Simulation summary

(-111)-oriented monoclinic HfO2 after surface hydroxylation (2.3 × 10¹⁴ terminal and 2.3 × 10¹⁴ bridging OH groups/cm²), F atom (bonded to 2 Hf of the surface) of reacted ClF3 (split into ClF2 (on Hf) and F (on Hf)), at a coverage of 0.76/nm² | r2SCAN+rVV10 (remark: other products may be lower) | shortest F–Hf bond length to the surface 2.09 angstrom | max. F-Hf bond length (adsorbate-substrate) 2.27 angstrom | height above the topmost non-hydrogen atom of the adsorbate-free surface -0.4 angstrom